HSE06+D3 run on PtBrCl (space group P21, No. 4) finished: calculated band gap = 2.04 eV
GGA-PBE run on AuRhNb6 (space group Pm-3, No. 200) finished: magnetic moment = 0.00 μB/atom
r²SCAN run on N2H8KMoF6 (space group Fm-3m, No. 225) finished: density = 2.51 g/cm³, energy above competing phases = 23 meV/atom, cohesive energy = 3.76 eV/atom
r²SCAN run on AgSrLiTe2 (space group P3m1, No. 156) finished: electronic permittivity by r2SCAN = 6.40